r2SCAN+SOC run on triclinic AgCdCuSSnTe₃ [P1] (remark: doubtful: it includes the strain energy of another functional's geometry) finished: formation energy = -0.3 eV/atom
HSE06 hybrid DFT run on K2NiF4-type rubidium tetrafluorozincate [I4/mmm] finished: computed energy band gap = 6.7 eV
MACE-MPA-0 (machine-learned potential) run on tetragonal ordered Hf₀.₇₅Zr₀.₂₅N [P4/mmm] finished: volume per atom = 12 A^3/atom
r2SCAN meta-GGA run on orthorhombic Ni₂W [Immm] finished: near-Fermi-level density of states (DOS, window half-width ≈ 0.2 eV) = 0.567 states/eV per atom, mean Fermi velocity ⟨vF⟩ = 4.351 10⁵ m/s, intraband plasma frequency ωp (isotropic average) = 5.293 eV, ρ0λ averaged over transport directions = 9.193 10⁻¹⁶ Ω m²